| Compound | Symmetry | Case | Method | Remark | Result |
|---|---|---|---|---|---|
| La₃Ag₂Al | P3̄m1 | - | r²SCAN | - | calculated bandgap energy 0.00 eV |
| Y₂Sc₂AlN₅ | R3̄m | - | HSE06 | - | calculated bandgap energy 1.16 eV |
| PdInSb | P4/nmm | - | PBEsol | - | wavenumber of the lowest-lying optical phonon at the Brillouin zone centre (negative if imaginary) 69.11 1/cm; phonon-limited in-plane resistivity ρ_ab at 300 K 17.32 μΩ cm; phonon-limited resistivity along the c axis at 300 K 29.95 μΩ cm; electron-phonon coupling constant λ 0.598; electronic MFP λ_e (T = 300 K) 6.502 nm |
| Sr₃MoO₆ | C2/m | - | DD-RSH-CAM | - | calculated bandgap energy 4.78 eV |
| InSn | P4/mmm | +1% uniaxial strain along [100] | HSE06 | doubtful: the k-mesh, or the interpolation on it, may be too coarse | volume per atom 27.3 Å³ per atom |
| Ag₄SnSb | P4/mmm | under biaxial strain of +1% in the (110) plane | PET-MAD-S 1.6 (machine-learned potential) | - | wavenumber of the lowest-lying optical phonon at the Brillouin zone centre (negative if imaginary) 39.31 1/cm |
| HfSn₃O₈ | Pm | constrained to the HfTi₃O₈ lattice | r²SCAN | - | wavenumber of the lowest-lying optical phonon at the Brillouin zone centre (negative if imaginary) 48.70 1/cm; mean electronic dielectric constant ε_∞ 3.123; orientationally averaged refractive index in the long-wavelength limit 1.767 |
| Sc4B2SbTe | P-6m2 | - | SevenNet-0 (machine-learned potential) | - | wavenumber of the lowest-lying optical phonon at the Brillouin zone centre (negative if imaginary) 54.42 1/cm |